DFT results

Co4Fe3 (R3m, rhombohedral); DFT (r2SCAN); nearest-neighbour bond length d(Fe–Co): 2.42 Å; first-neighbor distance r(Co–Co): 2.44 Å